rev-vdW-DF2 predicts that the band of the Si-O stretch of OH bonded to Si (mixed with the bend of OH bonded to Si; motion of the slab's own bonds; the lower in wavenumber of 2 such; 2 modes per cell) at the reacting site before the step B-O-H* + HfCl4 → B-O-HfCl3* + HCl (earlier: BCl3 binds at O-H and loses Cl as HCl, then H2O replaces the grafted group's Cl with OH, releasing HCl (twice)) on α-cristobalite SiO2(101) with 4.9 single silanols per nm² (1.6 nm² cell) (remark: not checked against measurements) has an IR intensity per cell with the field normal to the surface of 100 km/mol.

r2SCAN+rVV10 predicts that the band of the Si-H stretch of SiH bonded to Ge and two Si (one mode per cell) beside the reacting site before the step SiH2Cl2(g) → SiHCl2* + H* (at two bonded surface atoms (bare Ge and bare Ge)) on Si(110) surface with all other sites capped by H (lateral cell size 1.3 nm²) (remark: not checked against measurements) has an IR intensity per cell with the field normal to the surface of 7.6 km/mol.

DFT-PBEsol predicts that the band of the bend of OH bonded to Ga and W (mixed with the symmetric Ga-O stretch of OH bonded to Ga and W; the 2nd highest in wavenumber of 3 such; one mode per cell) at the reacting site after the step O-WF5* + H2O → O-WF4(OH)* + HF (earlier: WF6 binds at O-H and loses F as HF) on a-InGaZnO<sub>4</sub> (6.9 OH/nm²) (lateral cell size 1.2 nm²) (remark: not checked against measurements; one small patch, and a learned potential made the glass; the product may have lower forms) has an IR intensity per cell with the field normal to the surface of 4.9 km/mol.

rev-vdW-DF2 gives the band of the antisymmetric C-H stretch of CH3 bonded to Al and Mo (one mode per cell) at the reacting site after the step AlMe3 → AlMe2* + Me* on Mo(110) (clean) (lateral cell size 1.1 nm²) (remark: not checked against measurements; the product may have lower forms) an IR intensity per cell with the field normal to the surface of 0.1 km/mol.

rev-vdW-DF2 predicts that the band of the antisymmetric Ru-B stretch of B bonded to three Ru (the lower in wavenumber of 2 such; one mode per cell) at the reacting site after the step BH3 → BH2* + H* on Ru(0001) (clean) (lateral cell size 1.0 nm²) (remark: not checked against measurements; the product may have lower forms) has an IR intensity per cell with the field normal to the surface of 0.4 km/mol.

DFT-PBEsol predicts that the band of the N-H stretch of weakly hydrogen-bonded NH bonded to two Si (one mode per cell) at the reacting site after the step Ru(dmbd)(CO)3 → Ru(dmbd)(CO)2* + CO (dmbd = 2,3-dimethylbutadiene) on β-Si<sub>3</sub>N<sub>4</sub>(0001) covered with NH<sub>2</sub> (6.0 nm⁻²) and NH (6.0 nm⁻²) (lateral cell size 1.5 nm²) (remark: not checked against measurements; the product may have lower forms) has an IR intensity per cell with the field normal to the surface of 5.4 km/mol.

r2SCAN+rVV10 predicts that the band of the bend of GeH bonded to three Ge (2 modes per cell) at the reacting site before the step Ge-H* + HfCl4 → Ge-Cl* + HfHCl3 on Ge(100)-(2×1), with one H on each dimer atom (1.3 nm² cell) (remark: not checked against measurements) has an IR intensity per cell with the field normal to the surface of 0.3 km/mol.